First-principles data

rVV10 gives NbWMo2S8 in P-6m2, No. 187 a wavenumber of the lowest-lying optical phonon at the Brillouin zone centre (negative if imaginary) of 17.52 cm^-1.